{"compound": "CsCu3TiSe4", "space_group": "P2_1/m, no. 11", "method": "Boltzmann transport with scattering in proportion to the density of states (r2SCAN's bands fitted to HSE06's, with spin-orbit coupling)", "n-type Seebeck coefficient S (n = 10²¹ cm⁻³, T = 600 K, τ⁻¹ ∝ DOS) [μV/K]": -18, "thermopower at 600 K for hole doping of 10²¹ cm⁻³ in the DOS scattering model [μV/K]": 24}
{"compound": "Ag2HgSiTe3Se", "space_group": "P1, no. 1", "method": "HSE06", "calculated Eg (direct) [eV]": 1.59}
{"compound": "MnTaO4", "space_group": "P21/c", "system": "temperature: 300", "method": "r2SCAN", "remark": "without scattering by spins", "lattice thermal conductivity along the most conductive direction at 300 K (BTE, r2SCAN) [W/mK]": 5.85, "isotopically pure average lattice thermal conductivity at 300 K (r2SCAN, BTE) [W/mK]": 5.11, "lattice thermal conductivity along the a axis at 300 K from the Boltzmann transport equation with r2SCAN [W/mK]": 4.70, "component of the lattice thermal conductivity tensor along b at 300 K (DFT-r2SCAN, BTE) [W/mK]": 4.97, "lattice thermal conductivity along [001] at 300 K obtained by solving the BTE with r2SCAN force constants [W/mK]": 5.85}
{"compound": "Y3Sb5O12", "space_group": "I-43m", "method": "HSE06", "calculated VBM–CBM gap [eV]": 4.3}
{"compound": "D03 triiron aluminide", "method": "r2SCAN", "magnetic moment per atom [μB per atom]": 1.9, "experiment": "saturation moment per atom 1.3 μB"}
{"compound": "PtInGe", "space_group": "P4/nmm, no. 129", "system": "(201) face", "method": "r2SCAN+rVV10", "work function φ [eV]": 4.5}
{"compound": "cesium tellurate", "space_group": "Pnma, no. 62", "method": "r2SCANh, of the electrons alone, at long wavelengths", "linear birefringence": 0.021, "index of refraction (n)": 1.612}
{"compound": "ThTe2I2", "space_group": "C2/m, no. 12", "system": "gap: HSE06, wavelength: 589, thickness: 500", "method": "r2SCAN with spin-orbit coupling, by independent particles and with the shift to HSE06's gap, where absorption reaches 1 per μm", "remark": "by direct transitions alone, 0.49 eV above the indirect gap", "optical absorption edge (taken at α = 1 μm⁻¹, SOC included) [eV]": 1.65}